First-principles data

Formula; System; Functional; Remark; Shortest bond from adsorbate Ru to surface Ru [Å]; Shortest C–Ru bond length between adsorbate and surface [Å]; Shortest O–Ru bond length between adsorbate and surface [Å]; Longest Ru–C bond in the adsorbed species [Å]; Maximum C-C bond length within the adsorbate [Å]; Longest C–O bond in the adsorbed species [Å]
Ru(chd)(CO)3 adsorbed on Ru(10-15) precovered with 5.9 NH per nm²; 1.69 nm² cell, chd: 1,3-cyclohexadiene; rev-vdW-DF2; "the layer rearranges into a higher form than its reference, and a lower one may exist; an adsorbed state may be short-lived; the search may have missed a lower arrangement of the layer"; 2.64; 1.99; 2.26; 2.26; 1.54; 1.25